First-principles data

Formula  Space group  System  Method  Remark  Result
Mo at the (21-31) twin boundary in hcp Ru  -  substituting for Ru 1.6 Å from the boundary plane, one solute atom per 0.93 nm²  r2SCAN  this method missed its lab check  segregation energy from a substitutional site in bulk Ru (negative if bound) -0.14 eV
amorphous SiO2 with 4.1×10¹⁴ OH/cm²  -  reaction O-H* + RuCp2 → O-Ru(C5H5)* + CpH (RuCp2 = bis(cyclopentadienyl)ruthenium) at a full inhibitor layer of bis(dimethylamino)dimethylsilane (bound by SiMe2(NMe2)2 + H* → SiC4H12N* + C2H7N; 2.1 per nm²), 1.45 nm² cell  rev-vdW-DF2//r2SCAN+rVV10  not checked against measurements; one patch of a glass that a learned potential made; the separated products may be too high; the slab has a lower form  reaction energy (from the separated reactants to the separated products) 2.31 eV
non-crystalline InGaZnO4  -  Zn atom (neighbours O at 1.90, 1.96 and 2.02 Å; nearest metal In at 3.03 Å; 1.89 Å from the defect) at an O vacancy (charge +1; the missing O was bonded to 2 In and 2 Zn; nearest metals Zn at 1.9 Å, In at 2.1 Å, In at 2.4 Å, Ga at 3.0 Å and Zn at 3.4 Å)  r2SCAN  not checked against measurements; a learned potential made the glass; it may ionize in a larger cell; the isotropic part lacks core polarization; this form is never the stable one in HSE06  isotropic ⁶⁷Zn hyperfine coupling 198 MHz; principal ⁶⁷Zn hyperfine value (smallest in size) 190 MHz; principal ⁶⁷Zn hyperfine value (middle in size) 191 MHz; principal ⁶⁷Zn hyperfine value (largest in size) 214 MHz
N_O in amorphous In-Zn oxide (In:Zn = 2:1)  -  at an O site originally bonded to In at 2.05 Å, In at 2.10 Å, In at 2.20 Å, In at 2.34 Å  r2SCAN  a learned potential made the glass; not checked against measurements, and a related check on crystals missed; one site in one model; in a larger cell the conduction band may take its electrons  reaction energy of filling the O vacancy (negative if favourable) (from ½N2, charge 0 when empty and -1 when filled, Fermi level at the conduction band minimum) 2.39 eV; reaction energy of filling the O vacancy (negative if favourable) (from ½N2, charge +2 when empty and -1 when filled, Fermi level at the conduction band minimum) 4.29 eV
Si  -  substitutional Ir impurity, charge 0, spin 1/2, about C3v symmetry, nucleus: Si with 4 Si at 2.35 to 2.36 Å, 6.01 Å from the atom with the most spin, mean of 3 alike  HSE06  -  net spin on the atom (in its Voronoi cell) 0.018 electrons; net s spin on the atom (in its PAW sphere) 0.002 electrons; net p spin on the atom (in its PAW sphere) 0.006 electrons
pristine (111) facet of Rh  -  ordered monolayer of the thiol C12H26S (R-SH → RS* + ½ H2, R = dodecyl), 4.02 molecules per nm², 1 per cell  BEEF-vdW on rev-vdW-DF2 geometries  not checked against measurements  reaction energy per molecule (from the uncoated surface and the gas, negative if favourable) -2.28 eV; work function of the uncoated surface 5.36 eV
AlN  -  Ge–vacancy complex (Ge_Al–Vac_N), in its lowest form at each charge  r2SCAN  not checked against measurements  transition level above valence band (+2/+1) 2.35 eV; pressure coefficient of the transition level's height above the valence band (+2/+1) -7 meV/GPa; pressure coefficient of the transition level's depth below the conduction band (+2/+1) 49 meV/GPa
ion-pair process [LiI]2(g) + e⁻ → LiI⁺(g) + LiI⁻(g) + e⁻  -  -  CCSD(T)//ωB97X-D3(BJ)  not checked against measurements  thermochemical threshold energy at 0 K 9.32 eV
bare Mo(110)  -  MoCl5 adsorbed on a full inhibitor layer of N,N-dimethylaniline (bound by PhNMe2 → C8H10N* + ½ H2; 2.0 per nm²), less one molecule per cell,, 1.54 nm² cell, gas at 10 Pa  transition-state theory on rev-vdW-DF2//r2SCAN+rVV10  not checked against measurements; with estimated vibrations  log10 of the equilibrium fractional coverage by the intact molecule, ignoring reactions (400 °C) 0.0
reaction HBr* → Br* + H* on N-terminated ε-TaN(10-11)  -  -  harmonic transition-state theory on optB88-vdW//rev-vdW-DF2  the same calculation in rev-vdW-DF2 missed its lab check on barriers; the saddle is mainly another motion than the bond's breaking  log10 of the forward rate constant in s⁻¹ (200 °C) 11.7; log10 of the forward rate constant in s⁻¹ (300 °C) 11.9; log10 of the forward rate constant in s⁻¹ (400 °C) 12.1; log10 of the backward rate constant in s⁻¹ (300 °C, per site at unit coverages) -11.5; log10 of the reaction probability per collision from the gas (300 °C) 0.0
the gas-phase dissociative electron attachment e⁻ + GeH(OMe)3 → Ge(OMe)3 + H⁻  -  -  ωB97M-V//ωB97X-D3(BJ)  not checked against measurements  thermochemical threshold energy at 0 K 2.70 eV
Ga2O3  C2/m  β-gallia-type structure, axes b < c < a, β = 104°, in tension along [001], other stresses relaxed  r2SCAN  -  transverse strain (along [010], at 1% tensile strain) 0.0 %; transverse strain (along [010], at 2.5% tensile strain) 0.0 %; transverse strain (along [010], at 5% tensile strain) 0.0 %; transverse strain (along [010], at 6.2% tensile strain) 0.0 %; transverse strain (along [010], at 7.5% tensile strain) -0.1 %; transverse strain (along [010], at 7.8% tensile strain) -0.2 %
elementary step Al(CH3)3Br* + TiBr3* → Al(CH3)2Br* + Ti(CH3)Br3* on the Al-terminated (110) surface of γ-TiAl  -  -  optB88-vdW//rev-vdW-DF2  the same calculation in rev-vdW-DF2 missed its lab check; the barrier may be too low, as DFT didn't follow the whole path; only an estimate, as no saddle converged  activation barrier from the separately adsorbed reactants 0.04 eV
isolated neutral Se–W atom pair  -  lowest electronic state found, relative to the separate atoms  scalar-relativistic ωB97M-V  not checked against measurements; lacks spin-orbit coupling, which matters here  interaction energy (1 Å apart) 195.4 eV; interaction energy (1.1 Å apart) 124.5 eV; interaction energy (1.2 Å apart) 80.51 eV; interaction energy (1.3 Å apart) 51.11 eV; interaction energy (1.4 Å apart) 31.09 eV; interaction energy (1.5 Å apart) 17.96 eV
vapor-phase C2H4 splitting into two neutral CH2 species  -  parent molecule: ethylene  B2GP-PLYP-D3(BJ)//ωB97X-D3(BJ)  not checked against measurements  bond dissociation energy at 0 K 7.33 eV
anatase TiO2  -  H–H complex (H_i–H_i), charge +2, C2h symmetry, local vibrational mode: the 4th highest of 4, shared by the defect's H and H  r2SCAN  may lie within the host's longitudinal optical band  harmonic wavenumber 930 cm-1
amorphous hydrogenated silicon carbide (a-SiC:H) containing 42 at.% hydrogen (Si40C44H60 model)  -  reaction Si-H + HCl → Si-Cl + H2 of one molecule with one Si-H bond, at one 1.49 Å bond picked for a low transition state, with the attacked Si bonded to 1 H and 3 C, and the leaving H to 1 Si  r2SCAN+rVV10  this method missed its lab check on reaction energies; the glass is a bond-switching model  free energy of reaction (each gas at 1 bar, with the by-product removed to the gas, 25 °C) -0.83 eV; free energy of reaction (each gas at 1 bar, with the by-product removed to the gas, 400 °C) -0.75 eV; free energy of reaction (each gas at 1 bar, with the by-product removed to the gas, 900 °C) -0.67 eV
HfO2(-111) (monoclinic, fluorinated, F coverage 18.3 nm⁻²)  -  F atom (bonded to Hf of the surface) of reacted F2 (split into 2 × F (on Hf)), coverage 0.76 per nm²  r2SCAN ΔSCF on r2SCAN+rVV10 geometries  its lab check passed, but had no case like this; the surface is metastable, as it has a lower form; other products may be lower  core-level F 1s binding energy (from the vacuum level of the adsorbate-free surface, calibrated to one measured line) 692.43 eV
a-Si3N4 with an areal density of 4.3 per nm² for NH2 and 4.3 per nm² for NH  -  tetrakis(ethylmethylamido)hafnium adsorbed on a full inhibitor layer of acetylacetone (enol) (bound by Hacac + NH2* → C5H7O2* + NH3; 3.4 per nm²), less one molecule per cell,, 1.16 nm² cell  transition-state theory on optB88-vdW//r2SCAN+rVV10  not checked against measurements; crowded by its periodic images; one patch of a glass that a learned potential made; the slab has a lower form; with estimated vibrations  Arrhenius activation energy of molecular desorption (250 °C) 1.38 eV; log10 of the rate constant of molecular desorption in s⁻¹ (150 °C) 5.5; log10 of the rate constant of molecular desorption in s⁻¹ (250 °C) 8.6; log10 of the rate constant of molecular desorption in s⁻¹ (350 °C) 10.7
gaseous ScCp3  -  -  PBE0-D3(BJ)  -  shortest Sc-C distance (centre to ligand) 2.518 Å; longest Sc-C distance (centre to ligand) 2.637 Å; intrinsic atomic orbital charge on the central Sc 1.33 e; Bader charge on the central Sc 1.83 e
dissociation of an isolated AlH(NH2) molecule into Al(NH2) and H⁻ upon capture of a free electron  -  -  B2GP-PLYP-D3(BJ)//ωB97X-D3(BJ)  not checked against measurements  thermochemical threshold energy at 0 K 1.23 eV
gas-phase dissociation SiMe3Et → SiMe2Et + CH3  -  -  ωB97M-V//ωB97X-D3(BJ)  not checked against measurements  bond dissociation energy at 0 K 4.02 eV
gas-phase reaction BiMe2(CF3) → BiMe2 + CF3  -  -  a collision-limit estimate on PBE0-D3(BJ)  not checked against measurements  log10 of an upper bound on the high-pressure rate constant in s⁻¹ (200 °C) -4.6; log10 of an upper bound on the high-pressure rate constant in s⁻¹ (300 °C) -0.6; log10 of an upper bound on the high-pressure rate constant in s⁻¹ (400 °C) 2.3
one Na atom on a perfect GaS monolayer without a substrate  -  at the transition state for passing through  r2SCAN+rVV10  -  deformation energy of the sheet 3.43 eV